DFT results

indium sesquioxide [P63/mmc] / hybrid DFT (HSE06) / length of lattice vector a 3.506 angstrom / cell parameter along the c axis 12.54 angstrom / D_calc 6.907 g/cm3 / avg. NN distance rNN 2.123 angstrom / In–neighbour distance averaged over the 5 closest atoms 2.163 angstrom [experiment: In2O3 (cubic, Tl2O3 type, Ia-3): density 7.143 g/cm³]
Ga6P5Sb [Cm], Cd_{Ga} (site 1 of 4), site fraction 1/18 / DFT (r2SCAN) / length of lattice vector a 6.842 angstrom / unit-cell edge length b 11.77 angstrom / cell parameter along the c axis 6.908 angstrom / average of the 4 shortest interatomic distances from the doping site 2.545 angstrom / change in average atomic volume 1.044 %
TaS2 [R-3m], Sc substituting for Ta, 25% Sc / r2SCAN+D3(BJ) / length of lattice vector a 3.453 angstrom / cell parameter along the c axis 17.90 angstrom / average of the 6 shortest interatomic distances from the doping site 2.524 angstrom / change in average atomic volume 4.012 %
Sc4RhPd3 [P4/mmm] / DFT (r2SCAN) / length of lattice vector a 3.245 angstrom / cell parameter along the c axis 13.32 angstrom / D_calc 7.126 g/cm3 / avg. NN distance rNN 2.829 angstrom / minimum nearest-neighbour distance 2.803 angstrom
CrMo2WN4 [P3m1], Ti_{Cr} (site 2 of 2), 16.7% Ti doping / DFT (r2SCAN) / length of lattice vector a 2.819 angstrom / cell parameter along the c axis 22.36 angstrom / average of the 6 shortest interatomic distances from the doping site 2.101 angstrom / change in average atomic volume 0.624 %
Al2ZnHf [P4/mmm], In_{Zn}, site fraction 1/8 / DFT (r2SCAN) / length of lattice vector a 4.067 angstrom / cell parameter along the c axis 4.013 angstrom / average of the 12 shortest interatomic distances from the doping site 2.921 angstrom / change in average atomic volume 1.558 %
Hf4RhPd3 [Pm], Zn substituting for Pd (site 2 of 3), 1 in 12 / DFT (r2SCAN) / length of lattice vector a 5.423 angstrom / unit-cell edge length b 4.399 angstrom / cell parameter along the c axis 6.123 angstrom / average of the 11 shortest interatomic distances from the doping site 2.888 angstrom / change in average atomic volume -0.132 %
ordered PtS0.5Se1.5 [P3m1], Br_{Se} (site 1 of 3), 3.7% Br doping / r2SCAN+rVV10 / length of lattice vector a 3.687 angstrom / cell parameter along the c axis 10.55 angstrom / average of the 3 shortest interatomic distances from the doping site 2.659 angstrom / change in average atomic volume 0.233 %
Bi2In9Y6La3Te16 [P1], middle dopant pair / DFT (r2SCAN) / length of lattice vector a 10.51 angstrom / unit-cell edge length b 10.50 angstrom / cell parameter along the c axis 13.09 angstrom / shortest Bi–Bi distance 4.864 angstrom
Pd6FeW [P4/mmm], Mn_{Fe}, site fraction 1/4 / DFT (r2SCAN) / length of lattice vector a 3.894 angstrom / cell parameter along the c axis 7.771 angstrom / average of the 12 shortest interatomic distances from the doping site 2.788 angstrom / change in average atomic volume 0.500 %
strontia [P42/mnm] / hybrid DFT (HSE06) (remark: doubtful: two programs disagree under PBEsol) / length of lattice vector a 6.684 angstrom
InV4C2As [P-6m2] / DFT (r2SCAN) / length of lattice vector a 3.056 angstrom / cell parameter along the c axis 12.38 angstrom / D_calc 6.924 g/cm3 / avg. NN distance rNN 2.210 angstrom / minimum nearest-neighbour distance 2.026 angstrom
TlPt5P [P4/mmm] / DFT (r2SCAN) / length of lattice vector a 3.972 angstrom / cell parameter along the c axis 7.151 angstrom
InVTiC [P63mc] / DFT (r2SCAN) / length of lattice vector a 3.073 angstrom / cell parameter along the c axis 13.80 angstrom
GaFe6Si [P4/mmm], Os_{Fe} (site 2 of 3), 8.33% Os doping / DFT-PBEsol / length of lattice vector a 3.971 angstrom / cell parameter along the c axis 5.658 angstrom / average of the 8 shortest interatomic distances from the doping site 2.499 angstrom / change in average atomic volume 1.695 %
SiWO5 [C2/c], In substituting for Si, 1 in 4 / DFT-PBEsol / length of lattice vector a 7.612 angstrom / unit-cell edge length b 7.595 angstrom / cell parameter along the c axis 7.384 angstrom / average of the 4 shortest interatomic distances from the doping site 2.005 angstrom / change in average atomic volume 3.587 %
Al7P3As4 [P1] / DFT (r2SCAN) / length of lattice vector a 3.953 angstrom / unit-cell edge length b 6.844 angstrom / cell parameter along the c axis 11.85 angstrom
Ag3Ca3AsSb2 [P-62m] / DFT (r2SCAN) / length of lattice vector a 7.436 angstrom / cell parameter along the c axis 4.487 angstrom / D_calc 5.891 g/cm3 / avg. NN distance rNN 2.905 angstrom / minimum nearest-neighbour distance 2.869 angstrom
molybdenum dioxide [Fm-3m] / DFT (r2SCAN) / length of lattice vector a 4.924 angstrom
ordered Mg0.25Cd0.75Te [Pm] / DFT (r2SCAN) / length of lattice vector a 7.561 angstrom / unit-cell edge length b 4.625 angstrom / cell parameter along the c axis 7.986 angstrom
ZnC [P63/mmc], Ni_{Zn}, 25% Ni doping / r2SCAN+rVV10 / length of lattice vector a 2.468 angstrom / cell parameter along the c axis 18.86 angstrom / average of the 6 shortest interatomic distances from the doping site 2.468 angstrom / change in average atomic volume -4.686 %
ZrPt6Ag [P4/mmm] / DFT (r2SCAN) / length of lattice vector a 4.007 angstrom / cell parameter along the c axis 7.963 angstrom / D_calc 17.79 g/cm3 / avg. NN distance rNN 2.818 angstrom / Ag–neighbour distance averaged over the 12 closest atoms 2.835 angstrom
Zr2Sn3Se10 [C2/m] / r2SCAN+D3(BJ) / length of lattice vector a 23.29 angstrom / unit-cell edge length b 3.807 angstrom / cell parameter along the c axis 9.153 angstrom
InAuHf [P-6m2] / DFT (r2SCAN) / length of lattice vector a 4.684 angstrom / cell parameter along the c axis 3.148 angstrom